First-principles data

Compound & Symmetry & Case & Functional & Remark & Mean electron effective mass [m_e] & lab value \\
\hline
ZnSnO$_2$ & P4mm, no. 99 & - & PBE+D3(BJ) & doubtful & 0.32 & - \\
SnSi$_2$O$_6$ & C2, no. 5 & using the TiSi$_2$O$_6$ cell parameters & GGA-PBE & - & 0.60 & - \\
La2YAl3O9 & P4/mmm & +1.5% biaxial strain in the (001) plane & LAK & - & 0.54 & - \\
elpasolite Cs2LiYCl6 & Fm-3m & - & optB88-vdW & - & 1.45 & - \\
Mg$_2$ZrTiO$_6$ & P4/mmm, no. 123 & - & PW91 & - & 0.28 & - \\
LaYAl$_2$O$_6$ & I-42m, no. 121 & +3% equibiaxial strain in (100), other strain components zero & GGA-PBE & - & 0.67 & - \\
CdAlGaS$_4$ & I-4, no. 82 & -3% equibiaxial strain in (110), other strain components zero & rev-vdW-DF2 & - & 0.24 & - \\
HfZr3O8 & Amm2 & -3% biaxial strain in the (001) plane & r²SCAN & - & 0.98 & - \\
Mg3Cd2O5 & I4/mmm & +2.4% biaxial strain in the (100) plane, other dimensions held & vdW-DF-cx & - & 0.20 & - \\
Sc$_2$BN$_3$ & P6$_3$mc, no. 186 & - & GGA-PBEsol & - & 0.40 & - \\
YGe$_2$InTe$_5$ & P3m1, no. 156 & - & LAK & doubtful: the gap is so narrow that the bands may be inverted & 0.47 & - \\
AgGaSeS & I212121 & - & r²SCAN & - & 0.14 & - \\
BaPbZr2O6 & Pmm2 & - & rSCAN & - & 0.68 & - \\
ordered Hf$_{0.25}$Ti$_{0.75}$O$_2$ & C2/m, no. 12 & - & GGA-PBE & doubtful & 0.97 & - \\
Zn$_3$SeTe$_2$ & C222, no. 21 & - & GGA-PBEsol & - & 0.09 & - \\
In$_2$GaAlSb$_4$ & Cm, no. 8 & - & r²SCAN+D3(BJ) & - & 0.03 & - \\
ZrO2 & P42/nmc & - & r²SCAN+SOC & - & 0.84 & - \\
TiSiO4 & C2 & - & optB88-vdW & doubtful & 2.03 & - \\
ZrSn$_3$Se$_8$ & P-3m1, no. 164 & - & rVV10 & doubtful: the gap is so narrow that the bands may be inverted & 0.40 & - \\
SrTiO$_3$ & R3m, no. 160 & - & r²SCAN & - & 0.66 & SrTiO3 (phase not stated): electron mass = 4.9 m_e (5.3e+20 carriers per cm³, 4.2 K, density-of-states, all ellipsoids, n-type hydrogen-reduced, magnetic susceptibility) \\
Ge2COS & Cc & -0.75% biaxial strain in the (001) plane & MS2 & - & 0.36 & - \\
SnSi$_2$C$_3$ & I-4m2, no. 119 & +2.4% isotropic strain within the (001) plane & revPBE & - & 0.30 & - \\
GaB$_2$N$_2$P & Cm, no. 8 & - & PW91 & - & 0.72 & - \\
3R-MoSe$_2$ & - & -1.5% isotropic strain within the (0001) plane & rev-vdW-DF2 & - & 0.56 & MoSe2 (P63/mmc): electron mass = 0.8 m_e (monolayer) \\
W3MoSe4Te4 & Pmm2 & -3% uniaxial strain along [001], other dimensions held & PBE+D3(BJ) & - & 0.52 & - \\
As4Se3S3 & - & sheet, +2% uniaxial strain along a shortest lattice vector & r²SCAN & doubtful: the differences between the cells may be largely numerical noise or rounding & 1.05 & - \\
HfSnSe$_4$ & P-3m1, no. 164 & +1.6% equibiaxial strain in (0001), other strain components zero & optB88-vdW & - & 0.40 & - \\
Na$_2$CuF$_4$ & P2$_1$/c, no. 14 & +3% uniaxial deformation along [010] & GGA-PBE & doubtful & 5.32 & - \\
ZrTiO4 & P4/mmm & - & DFT-LDA & doubtful & 0.94 & - \\
SiC & P-6m2, no. 187 & +1.2% isotropic strain within the (0001) plane & DFT-LDA & - & 0.32 & unstrained SiC (α, wurtzite, P63mc): electron mass = 0.6 m_e \\
CdInGaSe$_4$ & I-4, no. 82 & - & GLLB-SC & - & 0.15 & - \\
LiBiO$_3$ & R-3c, no. 167 & - & GGA-PBEsol & - & 0.52 & - \\